Relaxed structures from a DFT study of these cases:
- the reaction Sn(OH)3* + F* + H2O(g) → Sn(OH)4* + HF(g) at a top Sn atom (originally bonded to 6 F) on SnF4(001)
- the reaction Sn(OH)4* → Sn vacancy + Sn(OH)4(g) at a top Sn atom (originally bonded to 6 F) on SnF4(001)
- the reaction Sn* + 4 F* → Sn vacancy + SnF4(g) at a top Sn atom (originally bonded to 6 F) on SnF4(001)
- the reaction Sn* + 4 F* + 4 H2O(g) → Sn vacancy + Sn(OH)4(g) + 4 HF(g) at a top Sn atom (originally bonded to 6 F) on SnF4(001)
- the etch reaction SnF4(s) + 4 H2O(g) → Sn(OH)4(g) + 4 HF(g) of bulk SnF4 (I4/mmm)
- a top Sn atom (originally bonded to 6 F) carrying 3 OH (the surface has 3 F fewer) on SnF4(001)
- a top Sn atom (originally bonded to 6 F) carrying 4 OH (the surface has 4 F fewer) on SnF4(001)

They can include metastable forms and reference structures, such as a clean host or a free molecule. Learned potentials proposed many of the starting structures, and made any amorphous part.

A slab (116 F, 4 H, 4 O and 30 Sn atoms), relaxed in r2SCAN+rVV10 with the first 40 atoms held:
154
Lattice="12.8433 0 0 0.0001 12.8432 0 0 0 30" pbc="T T F"
F 6.421 -0.001 6
F 2.568 1.284 6
F 11.558 2.568 6
F 7.705 3.852 6
F 3.853 5.136 6
F 0 6.421 6
F 8.99 7.705 6
F 5.137 8.99 6
F 1.284 10.274 6
F 10.274 11.558 6
Sn 6.421 -0.001 7.871
F 4.495 0.642 7.851
F 10.916 0.641 7.852
Sn 2.568 1.284 7.872
F 0.641 1.926 7.852
F 7.064 1.926 7.851
Sn 11.558 2.568 7.872
F 3.21 3.21 7.852
F 9.632 3.211 7.852
Sn 7.705 3.852 7.872
F 5.779 4.495 7.852
F 12.201 4.494 7.852
Sn 3.852 5.137 7.872
F 1.926 5.779 7.852
F 8.348 5.779 7.852
Sn -0.001 6.421 7.871
F 4.495 7.063 7.851
F 10.916 7.063 7.852
Sn 8.99 7.705 7.872
F 0.642 8.347 7.852
F 7.063 8.348 7.852
Sn 5.137 8.989 7.872
F 3.21 9.632 7.852
F 9.633 9.632 7.852
Sn 1.284 10.274 7.872
F 5.779 10.916 7.852
F 12.201 10.916 7.852
Sn 10.274 11.558 7.872
F 1.927 12.2 7.852
F 8.348 12.2 7.852
F 8.977 1.278 9.729
F 5.145 2.559 9.744
F 6.432 0.013 9.762
F 12.84 0.004 9.83
F 2.577 1.289 9.761
F 11.547 2.56 9.762
F 7.703 3.834 9.762
F 1.279 3.85 9.816
F 3.858 5.126 9.762
F 10.273 5.137 9.83
F -0.001 6.419 9.761
F 6.42 6.42 9.827
F 2.574 7.705 9.825
F 8.984 7.709 9.761
F 5.144 8.991 9.76
F 11.547 8.996 9.841
F 1.285 10.276 9.76
F 7.708 10.295 9.85
F 10.264 11.572 9.762
F 3.863 11.563 9.871
Sn 8.995 1.293 11.613
Sn 5.127 2.57 11.63
F 4.512 0.648 11.71
F 10.903 0.638 11.69
F 0.657 1.923 11.715
F 7.055 1.911 11.708
F 3.213 3.195 11.683
F 9.621 3.207 11.677
Sn 1.281 3.856 11.706
F 5.788 4.478 11.681
F 12.195 4.482 11.709
Sn 10.273 5.143 11.721
F 1.938 5.775 11.703
F 8.345 5.772 11.703
Sn 6.421 6.42 11.718
F 4.497 7.072 11.721
F 10.911 7.066 11.714
Sn 2.566 7.709 11.716
F 0.64 8.351 11.709
F 7.061 8.351 11.724
Sn 11.557 8.994 11.733
F 3.216 9.63 11.725
F 9.629 9.64 11.733
Sn 7.701 10.275 11.74
F 5.782 10.933 11.736
F 12.208 10.916 11.712
F 1.931 12.214 11.715
F 8.333 12.227 11.747
Sn 0.002 12.842 11.721
Sn 3.852 11.56 11.764
F 8.977 1.327 13.518
F 5.137 2.593 13.535
F 0.026 0.013 13.603
F 1.308 3.841 13.59
F 10.29 5.112 13.604
F 6.406 6.418 13.599
F 2.567 7.707 13.602
F 11.559 8.966 13.618
F 7.721 10.291 13.625
F 3.779 11.535 13.649
F 11.541 2.514 13.682
F 7.742 3.916 13.732
F 3.883 5.084 13.682
F 0.012 6.414 13.666
F 8.974 7.638 13.702
F 5.196 9.116 13.748
F 1.253 10.268 13.719
F 10.377 11.549 13.713
F 2.741 1.235 13.77
F 6.16 12.717 13.859
H 8.611 0.193 14.579
H 6.251 2.134 14.586
O 6.777 1.986 15.405
O 8.465 12.511 15.4
F 0.734 2.005 15.495
F 12.15 4.484 15.541
F 4.409 7.106 15.492
Sn 11.617 2.515 15.575
F 9.64 3.025 15.617
F 3.36 3.173 15.643
Sn 7.731 3.771 15.637
F 5.859 4.646 15.646
Sn 3.893 5.145 15.574
F 1.926 5.688 15.556
Sn 0.019 6.388 15.558
F 10.954 7.097 15.591
Sn 8.993 7.643 15.596
F 7.024 8.137 15.631
F 0.718 8.3 15.608
Sn 5.163 8.999 15.639
F 9.529 9.609 15.56
F 3.242 9.709 15.626
Sn 1.273 10.26 15.611
Sn 10.238 11.524 15.618
F 1.781 12.228 15.648
F 11.121 0.548 15.664
Sn 2.627 1.25 15.662
F 8.491 5.676 15.689
F 12.149 10.783 15.686
Sn 6.458 12.803 15.762
O 6.052 10.789 16.137
O 4.449 0.451 16.176
H 4.434 0.519 17.148
H 6.135 10.721 17.106
F 11.671 2.572 17.446
F 3.856 5.204 17.446
F 0.021 6.356 17.43
F 2.368 1.372 17.533
F 7.764 3.733 17.513
F 9.023 7.717 17.468
F 5.061 8.762 17.515
F 1.32 10.24 17.484
F 10.153 11.451 17.492
F 6.67 0.054 17.662

A slab (116 F, 4 H, 4 O and 30 Sn atoms), relaxed in r2SCAN+rVV10 with the first 40 atoms held:
154
Lattice="12.8433 0 0 0.0001 12.8432 0 0 0 30" pbc="T T F"
F 6.421 -0.001 6
F 2.568 1.284 6
F 11.558 2.568 6
F 7.705 3.852 6
F 3.853 5.136 6
F 0 6.421 6
F 8.99 7.705 6
F 5.137 8.99 6
F 1.284 10.274 6
F 10.274 11.558 6
Sn 6.421 -0.001 7.871
F 4.495 0.642 7.851
F 10.916 0.641 7.852
Sn 2.568 1.284 7.872
F 0.641 1.926 7.852
F 7.064 1.926 7.851
Sn 11.558 2.568 7.872
F 3.21 3.21 7.852
F 9.632 3.211 7.852
Sn 7.705 3.852 7.872
F 5.779 4.495 7.852
F 12.201 4.494 7.852
Sn 3.852 5.137 7.872
F 1.926 5.779 7.852
F 8.348 5.779 7.852
Sn -0.001 6.421 7.871
F 4.495 7.063 7.851
F 10.916 7.063 7.852
Sn 8.99 7.705 7.872
F 0.642 8.347 7.852
F 7.063 8.348 7.852
Sn 5.137 8.989 7.872
F 3.21 9.632 7.852
F 9.633 9.632 7.852
Sn 1.284 10.274 7.872
F 5.779 10.916 7.852
F 12.201 10.916 7.852
Sn 10.274 11.558 7.872
F 1.927 12.2 7.852
F 8.348 12.2 7.852
F 5.146 2.564 9.733
F 0.003 -0.001 9.805
F 6.42 0.012 9.761
F 2.579 1.289 9.762
F 8.974 1.288 9.824
F 11.557 2.563 9.762
F 7.695 3.844 9.762
F 1.283 3.852 9.801
F 3.858 5.128 9.762
F 10.268 5.126 9.829
F 0 6.42 9.761
F 6.419 6.421 9.825
F 2.573 7.709 9.814
F 8.988 7.705 9.76
F 5.138 8.988 9.76
F 11.55 8.994 9.814
F 1.283 10.276 9.761
F 3.857 11.562 9.85
F 10.272 11.564 9.761
F 7.704 10.277 9.859
Sn 5.129 2.572 11.618
F 4.523 0.645 11.697
F 10.915 0.637 11.698
Sn 8.992 1.28 11.713
F 0.659 1.923 11.701
F 7.046 1.923 11.74
F 3.216 3.204 11.671
F 9.614 3.21 11.716
Sn 1.28 3.857 11.691
F 5.783 4.481 11.687
F 12.199 4.492 11.697
Sn 10.269 5.135 11.72
F 1.938 5.777 11.692
F 8.347 5.784 11.704
Sn 6.421 6.422 11.715
F 4.497 7.074 11.714
F 10.91 7.062 11.7
Sn 2.567 7.71 11.704
F 0.64 8.349 11.694
F 7.06 8.35 11.73
Sn 11.554 8.987 11.704
F 3.225 9.631 11.717
F 9.627 9.629 11.726
F 5.778 10.919 11.723
F 12.193 10.917 11.709
Sn 3.855 11.56 11.742
F 1.933 12.211 11.705
F 8.316 12.21 11.722
Sn 0.002 12.841 11.694
Sn 7.702 10.275 11.751
F 5.117 2.57 13.529
F 0.008 0 13.578
F 8.967 1.266 13.601
F 11.543 2.566 13.626
F 1.309 3.854 13.576
F 10.293 5.138 13.607
F 0.003 6.422 13.642
F 6.406 6.431 13.599
F 2.569 7.704 13.59
F 11.556 8.977 13.591
F 1.324 10.263 13.639
F 7.715 10.27 13.643
F 3.833 11.581 13.632
F 2.689 1.265 13.683
F 7.732 3.949 13.699
F 3.891 5.105 13.655
F 8.98 7.662 13.693
F 5.179 9.115 13.716
F 10.188 11.579 13.665
F 6.341 12.664 13.793
H 6.288 2.155 14.525
O 6.808 1.998 15.348
F 0.705 1.999 15.448
Sn 11.603 2.549 15.518
F 12.179 4.5 15.542
Sn 3.887 5.163 15.547
F 1.932 5.733 15.53
Sn 0.019 6.414 15.534
F 4.437 7.114 15.486
Sn 1.281 10.28 15.53
F 12.178 10.841 15.458
F 11.076 0.592 15.556
Sn 2.606 1.278 15.576
F 9.651 3.112 15.581
F 3.307 3.209 15.588
Sn 7.73 3.798 15.602
F 5.844 4.63 15.629
F 10.946 7.093 15.585
Sn 8.997 7.673 15.584
F 7.04 8.214 15.612
F 0.692 8.332 15.555
Sn 5.16 9.017 15.607
F 9.586 9.628 15.573
F 3.226 9.688 15.612
Sn 10.273 11.553 15.558
F 1.817 12.236 15.571
F 8.447 5.716 15.684
Sn 6.452 12.841 15.694
O 4.451 0.534 16.047
O 8.456 12.391 16.017
O 5.931 10.858 16.097
H 4.454 0.617 17.019
H 8.512 12.467 16.988
H 5.941 10.814 17.07
F 11.636 2.544 17.391
F 3.849 5.204 17.419
F 0.036 6.401 17.406
F 1.24 10.292 17.403
F 10.475 11.48 17.44
F 2.375 1.376 17.454
F 7.763 3.71 17.478
F 9.015 7.743 17.456
F 5.074 8.798 17.488
F 6.508 0.15 17.63

A slab (116 F, 4 H, 4 O and 30 Sn atoms), relaxed in r2SCAN+rVV10 with the first 40 atoms held:
154
Lattice="12.8433 0 0 0.0001 12.8432 0 0 0 30" pbc="T T F"
F 6.421 -0.001 6
F 2.568 1.284 6
F 11.558 2.568 6
F 7.705 3.852 6
F 3.853 5.136 6
F 0 6.421 6
F 8.99 7.705 6
F 5.137 8.99 6
F 1.284 10.274 6
F 10.274 11.558 6
Sn 6.421 -0.001 7.871
F 4.495 0.642 7.851
F 10.916 0.641 7.852
Sn 2.568 1.284 7.872
F 0.641 1.926 7.852
F 7.064 1.926 7.851
Sn 11.558 2.568 7.872
F 3.21 3.21 7.852
F 9.632 3.211 7.852
Sn 7.705 3.852 7.872
F 5.779 4.495 7.852
F 12.201 4.494 7.852
Sn 3.852 5.137 7.872
F 1.926 5.779 7.852
F 8.348 5.779 7.852
Sn -0.001 6.421 7.871
F 4.495 7.063 7.851
F 10.916 7.063 7.852
Sn 8.99 7.705 7.872
F 0.642 8.347 7.852
F 7.063 8.348 7.852
Sn 5.137 8.989 7.872
F 3.21 9.632 7.852
F 9.633 9.632 7.852
Sn 1.284 10.274 7.872
F 5.779 10.916 7.852
F 12.201 10.916 7.852
Sn 10.274 11.558 7.872
F 1.927 12.2 7.852
F 8.348 12.2 7.852
F 0.001 0.004 9.831
F 6.428 0.003 9.762
F 2.579 1.288 9.761
F 8.975 1.275 9.795
F 5.144 2.557 9.759
F 11.553 2.564 9.762
F 1.284 3.848 9.817
F 7.698 3.841 9.762
F 3.859 5.127 9.762
F 10.271 5.139 9.829
F 0.002 6.421 9.76
F 6.416 6.42 9.828
F 2.579 7.702 9.822
F 8.979 7.715 9.761
F 5.148 8.993 9.761
F 11.551 8.994 9.833
F 1.287 10.275 9.76
F 7.7 10.286 9.76
F 10.259 11.562 9.762
F 3.864 11.561 9.874
Sn 5.127 2.566 11.645
Sn 7.7 10.265 11.646
F 4.512 0.64 11.719
F 10.913 0.63 11.696
Sn 8.999 1.288 11.682
F 0.665 1.921 11.722
F 7.047 1.901 11.731
F 3.213 3.192 11.694
F 9.617 3.216 11.691
Sn 1.281 3.854 11.707
F 5.785 4.48 11.689
F 12.201 4.496 11.704
Sn 10.273 5.142 11.721
F 1.938 5.775 11.702
F 8.349 5.792 11.702
Sn 6.42 6.415 11.718
F 4.501 7.081 11.728
F 10.906 7.069 11.706
Sn 2.566 7.706 11.713
F 0.643 8.354 11.701
F 7.055 8.357 11.702
Sn 11.558 8.992 11.724
F 3.22 9.626 11.719
F 9.621 9.634 11.697
F 5.79 10.929 11.722
F 12.208 10.913 11.705
F 1.931 12.216 11.717
F 8.32 12.2 11.735
Sn 0.002 12.84 11.722
Sn 3.851 11.556 11.767
F 5.16 2.585 13.549
F 0.016 0.011 13.607
F 8.977 1.278 13.564
F 11.542 2.568 13.638
F 1.31 3.852 13.592
F 10.29 5.139 13.606
F 6.42 6.448 13.601
F 2.562 7.716 13.599
F 11.555 8.966 13.608
F 7.728 10.272 13.551
F 3.755 11.515 13.649
F 7.738 3.943 13.705
F 3.883 5.1 13.658
F 0.006 6.438 13.661
F 8.977 7.687 13.718
F 1.239 10.288 13.719
F 10.362 11.502 13.701
F 2.762 1.243 13.779
F 5.2 9.171 13.774
F 6.091 12.684 13.909
H 6.424 2.079 14.499
H 8.077 11.596 14.487
O 8.277 12.048 15.338
F 0.692 1.943 15.447
O 6.895 1.965 15.354
Sn 11.606 2.557 15.531
F 12.224 4.493 15.537
F 1.945 5.787 15.537
F 4.482 7.109 15.451
F 10.937 0.645 15.574
F 3.261 3.24 15.631
F 9.674 3.188 15.603
Sn 7.73 3.805 15.612
F 5.826 4.591 15.618
Sn 3.887 5.177 15.551
Sn 0.016 6.422 15.553
F 10.923 7.033 15.606
Sn 8.994 7.681 15.611
F 7.066 8.325 15.63
F 0.624 8.359 15.606
F 3.185 9.626 15.635
F 9.696 9.588 15.622
Sn 1.261 10.293 15.61
Sn 10.236 11.572 15.607
Sn 2.615 1.293 15.667
F 8.388 5.743 15.673
Sn 5.138 9.03 15.664
F 12.177 10.928 15.685
F 1.88 12.227 15.657
Sn 6.434 0.005 15.803
O 4.476 0.636 16.236
O 5.802 10.888 16.229
H 4.45 0.735 17.204
H 5.921 10.791 17.189
F 11.676 2.555 17.402
F 3.865 5.246 17.423
F 0.036 6.387 17.425
F 2.309 1.43 17.53
F 7.74 3.743 17.488
F 8.999 7.711 17.485
F 5.054 8.706 17.528
F 1.297 10.269 17.484
F 10.186 11.636 17.482
F 6.772 0.162 17.674

A slab (116 F, 4 H, 4 O and 30 Sn atoms), relaxed in r2SCAN+rVV10 with the first 40 atoms held:
154
Lattice="12.8433 0 0 0.0001 12.8432 0 0 0 30" pbc="T T F"
F 6.421 -0.001 6
F 2.568 1.284 6
F 11.558 2.568 6
F 7.705 3.852 6
F 3.853 5.136 6
F 0 6.421 6
F 8.99 7.705 6
F 5.137 8.99 6
F 1.284 10.274 6
F 10.274 11.558 6
Sn 6.421 -0.001 7.871
F 4.495 0.642 7.851
F 10.916 0.641 7.852
Sn 2.568 1.284 7.872
F 0.641 1.926 7.852
F 7.064 1.926 7.851
Sn 11.558 2.568 7.872
F 3.21 3.21 7.852
F 9.632 3.211 7.852
Sn 7.705 3.852 7.872
F 5.779 4.495 7.852
F 12.201 4.494 7.852
Sn 3.852 5.137 7.872
F 1.926 5.779 7.852
F 8.348 5.779 7.852
Sn -0.001 6.421 7.871
F 4.495 7.063 7.851
F 10.916 7.063 7.852
Sn 8.99 7.705 7.872
F 0.642 8.347 7.852
F 7.063 8.348 7.852
Sn 5.137 8.989 7.872
F 3.21 9.632 7.852
F 9.633 9.632 7.852
Sn 1.284 10.274 7.872
F 5.779 10.916 7.852
F 12.201 10.916 7.852
Sn 10.274 11.558 7.872
F 1.927 12.2 7.852
F 8.348 12.2 7.852
F 8.978 1.274 9.724
F 0.001 -0.001 9.834
F 6.437 0 9.762
F 2.574 1.285 9.761
F 5.153 2.551 9.831
F 11.543 2.56 9.762
F 1.282 3.848 9.824
F 7.707 3.836 9.762
F 3.856 5.133 9.761
F 10.269 5.132 9.828
F 6.417 6.416 9.83
F 12.841 6.423 9.76
F 2.578 7.707 9.824
F 8.982 7.715 9.761
F 5.147 8.995 9.761
F 11.556 8.997 9.829
F 1.287 10.275 9.76
F 7.702 10.283 9.752
F 10.258 11.567 9.763
F 3.866 11.564 9.872
Sn 9.002 1.278 11.607
Sn 7.703 10.262 11.638
F 4.519 0.633 11.747
F 10.908 0.633 11.681
F 0.632 1.93 11.716
F 7.074 1.894 11.739
Sn 5.134 2.565 11.72
F 3.209 3.203 11.706
F 9.62 3.199 11.686
Sn 1.283 3.853 11.715
F 5.791 4.487 11.709
F 12.197 4.492 11.703
Sn 10.273 5.138 11.719
F 1.921 5.781 11.703
F 8.353 5.796 11.702
Sn 6.421 6.415 11.721
F 4.504 7.088 11.727
F 10.902 7.068 11.703
Sn 2.567 7.706 11.714
F 0.644 8.357 11.707
F 7.057 8.354 11.694
Sn 11.56 8.99 11.721
F 3.222 9.628 11.728
F 9.624 9.633 11.686
F 5.797 10.922 11.717
F 12.196 10.918 11.711
F 1.93 12.208 11.722
F 8.336 12.197 11.707
Sn 0.007 12.839 11.725
Sn 3.857 11.556 11.765
F 9.012 1.243 13.511
F 7.748 10.227 13.54
F 12.831 0.025 13.61
F 5.163 2.584 13.603
F 1.275 3.864 13.601
F 3.838 5.141 13.646
F 10.29 5.143 13.602
F 6.42 6.451 13.604
F 2.56 7.718 13.6
F 11.54 8.968 13.604
F 3.783 11.542 13.647
F 2.593 1.309 13.705
F 11.507 2.588 13.693
F 7.772 3.953 13.69
F 12.823 6.449 13.688
F 1.227 10.305 13.712
F 10.342 11.511 13.737
F 8.953 7.684 13.76
F 5.201 9.181 13.79
F 6.249 12.631 13.901
H 7.815 1.623 14.513
H 8.028 11.405 14.603
O 7.346 1.833 15.353
O 8.233 11.876 15.444
F 0.604 1.877 15.549
Sn 3.85 5.204 15.539
F 4.57 7.099 15.472
F 10.766 0.712 15.594
Sn 2.57 1.334 15.599
Sn 11.547 2.592 15.586
F 3.113 3.302 15.608
Sn 7.674 3.825 15.593
F 5.737 4.45 15.562
F 12.3 4.483 15.598
F 1.942 5.9 15.567
Sn 12.827 6.449 15.58
F 10.855 6.938 15.636
F 0.507 8.415 15.615
F 3.118 9.514 15.612
Sn 1.253 10.317 15.604
Sn 10.226 11.572 15.644
F 2 12.213 15.619
F 4.517 0.855 15.711
F 9.686 3.406 15.661
F 8.216 5.794 15.721
Sn 8.964 7.697 15.652
F 7.087 8.493 15.676
Sn 5.111 9.07 15.68
F 9.806 9.55 15.675
F 12.207 11.055 15.683
Sn 6.431 0.026 15.811
O 5.531 11.008 16.218
H 5.496 10.985 17.191
F 3.875 5.248 17.411
F 2.472 1.355 17.471
F 11.584 2.563 17.459
F 7.549 3.682 17.47
F 0.014 6.437 17.452
F 8.971 7.698 17.525
F 5.016 8.75 17.542
F 1.299 10.31 17.477
F 10.244 11.655 17.521
O 6.494 0.178 17.734
H 6.834 1.016 18.068

A molecule (4 H, 4 O and 1 Sn atoms), relaxed in r2SCAN+rVV10:
9
pbc="F F F"
Sn 0 0 0
O 1.006 -1.305 -1.046
H 1.507 -0.886 -1.751
O -1.63 -0.914 0.563
H -1.833 -1.662 -0.007
O 0.832 0.66 1.638
H 0.536 0.168 2.41
O -0.209 1.56 -1.156
H -0.208 2.379 -0.651
